Calculations on titanium monoaluminide in P4/mmm (CuAu-type (L1₀), relaxed shear in the (001)[110] slip system) with DFT-r2SCAN (remark: run without spin, though a magnetic state lies lower at the highest stress) yield a min. phonon freq. (14% shear strain, small-supercell q-points, excl. Γ acoustic modes, imaginary if < 0) of 1.82 THz and a min. phonon freq. (17.5% shear strain, small-supercell q-points, excl. Γ acoustic modes, imaginary if < 0) of 0.84 THz.
Calculations on elemental silicon in P6_3/mmc (hexagonal-diamond structure, in tension along [0001], other stresses relaxed) with DFT-r2SCAN yield a minimum phonon frequency over q-points commensurate with a small supercell at a tensile strain of 15% (excluding acoustic modes at Γ, imaginary given as negative) of 3.00 THz.